Computed values

We ran MACE-MPA-0 (machine-learned potential) on trigonal Ti<sub>2</sub>HfSr<sub>3</sub>O<sub>9</sub> (space group P-3m1, trigonal) ((0001) plane strained biaxially by -3%) and found that its V/N is 12.4 A^3/atom. We ran HSE06 on hexagonal MgSnTe<sub>2</sub> (space group P-6m2, hexagonal) (1 GPa) (remark: doubtful: the step to a band edge, which was taken from another method's bands, may not hold here) and found that its computed energy gap is 0.00 eV.